Computed values

1. Hf2Ti2NbC3N2 (Imm2): SevenNet-0 (machine-learned potential) E_f -1.24 eV per atom
2. MnPdTe2 (P-3m1): DFT-PBEsol V/N 21.0 Å³ per atom
3. schafarzikite-type zinc antimonite, Vac_O^0 (next to 2 Sb and 1 Zn), 28 atoms per supercell, pure elements as reference: DFT-PBE defect formation energy 3.34 eV
4. AsSbSTe2 (C2/m), (010)-oriented surface, 6.1 Å thin film: PET-MAD-S 1.6 (machine-learned potential) surface energy 0.30 J/m²
5. Ta2S5 (Pmmn): DFT-PBEsol E_f -0.68 eV per atom
6. osmium(VI) oxide (OsO3) (Pm-3m): DFT-PBE a 3.757 Å
7. tantalum(III) nitride (TaN) (P6_3/mmc), (10-10)-oriented surface, 7.7 Å thin film: r2SCAN+SOC (remark: doubtful: it includes the strain energy of another functional's geometry) surface energy 2.33 J/m²
8. LiSbSn2O6 (R3), Vac_Sn^0 (site 2 of 2), supercell size: 30 atoms: DFT-HSE06 theoretical width of the largest electronic gap close to EF 1.342 eV, theoretical E_LUMO − E_HOMO 1.342 eV